Calculated properties

ωB97X-D3(BJ) gives an intermediate in the gas-phase ligand metathesis WHF5 + BH3 → WH2F4 + BH2F (singlet, with both the reactant and the product bonds) a B-F distance (bond that the reaction forms) of 1.48 Å and a B-F Mayer bond order (bond that the reaction forms) of 0.68.